Task: estimate the HSE12s result for the (110) surface of NiFe (space group I4$_1$/amd) (film thickness 9.9 Å).
Answer: work function φ 3.9 eV

Q: What does rev-vdW-DF2 give for the (111) surface of L12 AgCu$_3$ (film thickness 4.3 Å) (remark: doubtful)?
A: The work function φ is 4.9 eV.

Task: estimate the r²SCAN+rVV10 result for the (110) surface of Ta$_2$Nb$_2$Ru (space group I4/mmm) (film thickness 4.5 Å).
Answer: work function φ 4.6 eV

Task: estimate the r²SCAN result for the (100) surface of Cu$_3$SbTe$_4$ (space group I$\bar{4}$2m) (film thickness 6.0 Å).
Answer: work function φ 5.1 eV